HfCp(NMe2)3 adsorbed on Si(100)-(2×1), with one NH2 and one H on each dimer, and every NH2 on the same side of the row, adsorbed without dissociation, 0.85/nm²; r²SCAN+rVV10; smallest H-acceptor separation among surface-donated N-H···N hydrogen bonds 2.24 Å; largest change in Hf-C bond length on adsorption -0.041 Å; largest change in Hf-N bond length on adsorption 0.016 Å; largest change in C-N bond length on adsorption 0.011 Å